| Crystal | Case | Theory | Remark | Result |
|---|---|---|---|---|
| CH2OH adsorbed on Ir(211) precovered with 1.6 (MeCp) per nm² | 1.82 nm² cell | optB88-vdW//rev-vdW-DF2 | the same calculation in rev-vdW-DF2 missed its lab check on clean surfaces | ΔEf (vs. CH4(g), H2O(g), H2(g)) 0.47 eV |
| P42/nmc-phase HfO2 with 3.12% Sr cation substitution, charge-compensated by vacancies on 1.56% of O sites, plus uncompensated vacancies on another 3.12% of O sites | stress-free, Hf31SrO61 SQS supercell, one configuration | LDA | not checked against measurements; the tetragonal cell is distorted, and is tetragonal only on average | mean high-frequency relative permittivity 5.60 |
| short-circuited WN/wz-ZnO/WN heterostructure (N-terminated electrodes, all layers (0001)-oriented) | 8-cation-plane slab, WN in the NiAs structure epitaxially strained to the slab, atomically abrupt contacts, no domain walls | LDA on r2SCAN+rVV10 geometries | the same calculation in HSE06 missed its lab check; an electrode reconstructed; a band edge is near the Fermi level in r2SCAN+rVV10, so carriers may spill into the film | n-type Schottky barrier with polarisation pointing away from the interface -0.17 eV; conduction-band offset from the electrode Fermi level (P toward the interface) 0.09 eV; hole Schottky barrier height with polarization pointing away from the interface 0.92 eV; p-type Schottky barrier with polarisation pointing towards the interface 0.67 eV |
| magnesia | pair made of a substitutional B impurity at the Mg site and a substitutional N impurity at the O site, charge -1, spin 1/2, about Cs symmetry, nucleus: Mg with 5 O at 2.02 to 2.15 Å, 1 N at 2.09 Å and 1 B at 2.38 Å, 2.38 Å from the atom with the most spin | HSE06 | this charge is never the stable one; the isotropic part lacks core polarization | A_iso(²⁵Mg) -5.82 MHz; anisotropic ²⁵Mg hyperfine coupling constant b (A∥ = a + 2b) -0.15 MHz |
| InGaZnO4 in the amorphous phase | Ga atom (bonded to 4 O; 2.88 Å from the defect) at an O vacancy with one H 2.7 Å away (charge -1; as H on metal; the missing O was bonded to 1 In and 2 Zn; the metals nearest to the vacant site are Zn at 1.2 Å, Zn at 1.8 Å, In at 2.3 Å, Ga at 2.9 Å and Ga at 2.9 Å) | r²SCAN | such values missed their lab check; a learned potential made the glass; metals trap two of the electrons, and in HSE06 such forms are almost never as stable as charge +1 | C_Q(⁷¹Ga) 18.1 MHz; electric-field-gradient (EFG) asymmetry η 0.26 |
| RuCl2(CO)3* + AlCl2* → RuCl(CO)3* + AlCl3* on RuAl(110) (Al/Ru termination) | - | rev-vdW-DF2 | this method puts whole depositions too far uphill | reaction energy relative to isolated adsorbed species, without coadsorbate interactions -0.77 eV |
| an extra Co atom in amorphous SrTiO3 | charge +3, Fermi level at mid-gap, mean over cells' lowest sites | r2SCAN+rVV10 on r2SCAN geometries | not checked against measurements; a learned potential made the glass | formation energy in the Co-rich limit (bulk Co reference) 0.81 eV; E_sol vs. isolated Co atom -4.08 eV |
| bare (111)-oriented gold surface | ordered monolayer of the alcohol C18H38O (R-OH → RO* + ½ H2, R = octadecyl), 4.58 molecules/nm², 1 per cell | optB88-vdW on rev-vdW-DF2 geometries | this kind of calculation missed its lab check; such changes were mostly too negative; noisy by about 0.05 eV; without the herringbone reconstruction | work function shift ΔΦ on coating -0.94 eV |